We ran PBE on barium titanium selenide in #38 and found that its heat of formation is -1.42 eV per atom.
We ran r²SCAN on Hf₂NbO₆ in #164 (-3% biaxial strain in the (0001) plane) and found that its strain component in the direction normal to (0001) is 3.994 %.
We ran PW91 on α-cristobalite silica in #92 (-1% uniaxial strain along [001]) and found that its calculated band gap is 5.59 eV. In the lab, unstrained SiO2 (phase not stated) shows a band gap of 9.0 eV (indirect).
We ran SevenNet-l3i5+D3(BJ) (machine-learned potential) on AsAlO₃ in #160 and found that its Voigt–Reuss–Hill shear modulus is 55.45 GPa, its VRH-averaged elastic modulus E is 143.7 GPa, its C11 is 256.4 GPa, its C12 is 115.2 GPa, its C13 is 40.67 GPa and its C33 is 185.4 GPa.
We ran r²SCAN on Mg₄Bi₂BrCl in #10 (remark: doubtful: it includes the strain energy of another functional's geometry) and found that its heat of formation is -0.84 eV per atom.
When TiVC₂ in #166 is calculated with r²SCAN, the heat of formation is -0.83 eV per atom.
When InAlPAs in P3m1 is calculated with PBE, the calculated minimum direct band gap is 0.658 eV.
We ran optB86b-vdW on a two-dimensional structure of Bi₂Al₂As₃I₃ (on the lattice of Bi2Al2As3Br3) (remark: doubtful) and found that its electron affinity χ is 4.18 eV.
We ran LDA on La₂Fe₃AuSi₄ in #115 (remark: not the ground state) and found that its volume is 16.1 Å³/atom.
When InAlPSb in P3m1 (+1.5% biaxial strain in the (11-20) plane) is calculated with PET-OMAD-S (machine-learned potential), the E_strain is 3.955 meV/atom and the mean in-plane stress σ∥ (positive = tensile) is 1.581 GPa.
We ran PBEsol on Ba2ZrSnO6 in P4/mmm (P4/mmm order with 33% unlike pairs) and found that its energy relative to the Fm-3m ordering is 17.17 meV/atom.
When PbSi₇C₈ in #156 (+1.5% uniaxial strain along [0001]) is calculated with RPBE, the calculated band gap is 0.00 eV.